compound & space group & case & theory & remark & result \\
\hline
V3WSi2C2 & P3m1, No. 156 & keeping the V3WAl2C2 lattice & r²SCAN+SOC & - & N(E) within ~0.2 eV of EF 0.791 states/eV per atom \\
Ta4NbW & C2/m & - & PET-MAD-S 1.6 (machine-learned potential) & - & isotropic aggregate VS 1.581 km s⁻¹; Debye temperature from elastic constants 203.6 K \\
Ba2Br5 & Ibam, No. 72 & under biaxial strain of -2.25% in the (001) plane, other dimensions fixed & r2SCAN & - & N(E) within ~0.4 eV of EF 0.225 states/eV per atom; ΔE vs. the undeformed cell 7.048 meV per atom; average in-plane stress (σxx + σyy)/2 (tensile > 0) -1.611 GPa \\
YLuSi2O7 & C2 & - & PBEsol & - & relative permittivity εr (electronic contribution, averaged over directions) 3.309; polarization-averaged long-wavelength refractive index 1.819 \\
SrHfNb2O8 & C2/m, No. 12 & - & r2SCAN & - & highest Γ-point phonon frequency of the simulation cell 917.7 1/cm \\
CuAuSn & I4/mmm & +1.5% uniaxial strain along [110] & r²SCAN+SOC & - & cell volume per atom 18 Å^3/atom \\
laitakarite (Bi4Se2S) & - & at p = 1.5 GPa & GFN1-xTB (tight binding) & - & cell volume per atom 26 Å^3/atom \\
Ga4Se3S & P6_3mc, No. 186 & - & SevenNet-0+D3(BJ) (machine-learned potential) & - & lowest zone-centre optic mode frequency (negative when imaginary) 10.86 1/cm \\
CsK4CuO2S & P4/mmm, No. 123 & - & MACE-MPA-0 (machine-learned potential) & - & E_form -1.1 eV atom⁻¹ \\
RhCoP & P4/nmm, No. 129 & - & r2SCAN & - & unit-cell edge length a 3.514 Å; length of lattice vector c 5.709 Å; theoretical density 9.083 g/cc; mean nearest-neighbour (NN) spacing 2.221 Å \\
MgRuPd2 & P4/mmm, No. 123 & - & r2SCAN & - & lowest zone-centre optic mode frequency (negative when imaginary) 117.8 1/cm \\
MoCu2Au2 & P-3m1, No. 164 & - & SevenNet-l3i5 (machine-learned potential) & - & E_form 0.2 eV atom⁻¹ \\
La2Ge2Te & R-3m, No. 166 & - & GAM & - & N(E) within ~0.2 eV of EF 0.529 states/eV per atom \\
ZnPbGeO4 & Pmc21 & - & PBEsol & - & cell volume per atom 13 Å^3/atom \\
Lu2Rh2Sb & Immm & on the lattice of La2Rh2Sb & HISS+SOC & - & N(E) within ~0.2 eV of EF 0.303 states/eV per atom \\
In2SiBi2 & C2/m, No. 12 & - & HSE06 & - & computed Eg 0.0 eV \\
YNi3Al2 & Cmmm, No. 65 & - & PBEsol & - & longitudinal acoustic velocity (polycrystalline average) 6.108 km s⁻¹; isotropic aggregate VS 3.331 km s⁻¹; Debye temperature from elastic constants 453.5 K \\
Ta5Ru & C2/m, No. 12 & - & r2SCAN & - & theoretical density 16.25 g/cc; mean nearest-neighbour (NN) spacing 2.779 Å; unit-cell edge length a 10.31 Å; b-axis length 3.246 Å; length of lattice vector c 6.495 Å; interaxial angle β in the conventional cell 109.0 degrees \\
MgGeN2 & R3m, No. 160 & +0.5% [0001] uniaxial strain & PBEsol & without LO-TO splitting & highest-frequency Γ mode without LO–TO splitting 819 1/cm \\
Mg2SnGeP4 & I-4 & - & HSE06 & - & computed Eg 2.3 eV \\
Sc2B2O4SeS & Cm, No. 8 & - & SevenNet-0 (machine-learned potential) & - & cell volume per atom 17 Å^3/atom \\
Fr3Cs3H2Cl4 & C2/m, No. 12 & - & r2SCAN & - & E_form -1.5 eV atom⁻¹ \\
In2GaAl2As5 & I-4m2, No. 119 & - & PBEsol & - & lowest zone-centre optic mode frequency (negative when imaginary) 46.16 1/cm; directionally averaged lattice thermal conductivity κL at 300 K 14.82 W/(m K); 300 K lattice thermal conductivity (LTC) transverse to the c axis 17.55 W/(m K); mean phonon thermal conductivity κph at 300 K, excluding phonon-isotope scattering 14.86 W/(m K) \\
Ag2CdGeSe2Te2 & C2, No. 5 & -1% [010] uniaxial strain & r2SCAN & without LO-TO splitting & highest-frequency Γ mode without LO–TO splitting 254 1/cm \\